DFT results

crystal; system; theory; remark; segregation energy from the film's middle (negative if favorable) [eV per Hf]
unsupported 6-cation-layer (001) slab cleaved from ferroelectric o-ZrO2 (Pca21); Hf-doped in the outermost cation plane of the negative polar face, 1 Zr replaced per 1×2 cell of 53 Å², 2 H⁺ per cell added to that face and 2 OH⁻ to the positive face, polar axis c; r2SCAN on r2SCAN+rVV10 geometries; the same calculation in r2SCAN+rVV10 missed its lab check; 0.043